Simulation summary

A-lanthanum oxide, Al_La–Vac_O, lowest-energy configuration for each charge state / r²SCAN (remark: not checked against measurements) / algebraically smallest eigenvalue of Pij, the elastic dipole tensor, in the 0 charge state (positive if the crystal expands): -8.4 eV / second-largest principal component of the elastic dipole tensor for charge state 0 (positive if the defect expands the lattice): -7.6 eV / largest eigenvalue of the defect force-dipole tensor at charge 0 (positive when the defect expands the lattice): 2.4 eV
calcium fluoride (CaF₂) (Fm3̄m, No. 225), point defect La_Ca, lowest-energy configuration for each charge state / HSE (remark: the supercell may bias an open shell's anisotropy; not checked against measurements) / algebraically smallest eigenvalue of Pij, the elastic dipole tensor, in the 0 charge state (positive if the crystal expands): 4.9 eV / second-largest principal component of the elastic dipole tensor for charge state 0 (positive if the defect expands the lattice): 7.6 eV / largest eigenvalue of the defect force-dipole tensor at charge 0 (positive when the defect expands the lattice): 7.6 eV
beta-Ga2O3 (C2/m), interstitial C, in the lowest form on its migration path / HSE (remark: a rival form or path lies close; not checked against measurements) / lowest principal elastic dipole moment at charge +4 and EF = Ev (positive sign: defect expands the lattice): 10.1 eV / middle principal elastic dipole moment at charge +4, Fermi level at VBM (sign convention: positive expands the crystal): 18.4 eV / most positive principal value of the elastic dipole tensor for charge state +4, Fermi level pinned at the VBM (positive for an expansive defect): 24.7 eV
m-hafnium oxide, point defect Pd_Hf, lowest-energy configuration for each charge state / DD-r²SCAN (remark: the supercell may bias an open shell's anisotropy; not checked against measurements) / lowest principal elastic dipole moment at charge -1 and EF = Ev (positive sign: defect expands the lattice): -1.9 eV / middle principal elastic dipole moment at charge -1, Fermi level at VBM (sign convention: positive expands the crystal): 4.8 eV / most positive principal value of the elastic dipole tensor for charge state -1, Fermi level pinned at the VBM (positive for an expansive defect): 8.1 eV